DFT results

LiSnNO in Pmmn by HSE06 => calculated minimum direct energy gap 2.385 eV